Calculated properties

Calculations on Ba12PPt5 (space group C2/m) with r²SCAN+rVV10 yield a cell volume per atom of 45.4 Å³ per atom.

With r²SCAN, we obtain for Li3Rh2US6 (space group C2/m) an E_form of -1.23 eV per atom.